Bi2IrLiO6 (R3, no. 146), -3.6% biaxial strain in the (11-20) plane, other dimensions held by DFT-PBEsol → density of states within about 0.2 eV of the Fermi level 0.499 states/eV per atom, energy relative to the unstrained cell 18.14 meV/atom, mean in-plane stress, positive in tension -7.030 GPa
AlGaMgSeSTe2 (P1, no. 1), +1% biaxial strain in the (010) plane by G0W0+BSE → refractive index at 589 nm with excitons 2.713
Rb3YBr6 (R-3) by DFT (LDA) → volume 36.3 Å³ per atom
B5N3Sb2 (Imm2, no. 44) by DFT-PBEsol → formation energy -0.08 eV per atom
La4Mg5Ca (P2/m, no. 10) by DFT-PBEsol → density 4.058 g/cm³, mean distance to the nearest neighbour 3.295 Å, lattice constant a 5.986 Å, lattice constant b 3.498 Å, lattice constant c 14.15 Å, β of the conventional cell 97.91 °
TiSrO3 (R-3c, no. 167) by WC → formation energy -3.38 eV per atom [expt.: TiSrO3 (cubic, Pm-3m): formation enthalpy -1684 kJ/mol]
Zn3NbTi2 (P4/mmm, no. 123) by SevenNet-0 (machine-learned potential) → formation energy -0.22 eV per atom
CaGe4O9 (C2, no. 5) by rigid-ion Morse (force field) → bulk modulus 110 GPa